DFT results

crystal, space group, method, elastic constant C44 [GPa], Poisson's ratio (Hill average), longitudinal speed of sound in a polycrystal [km/s], transverse speed of sound in a polycrystal [km/s], elastic Debye temperature [K]
indium aluminum phosphide (InAl3P4), I4/mmm, GFN1-xTB (tight binding), 19.87, 0.324, 6.190, 3.159, 400.5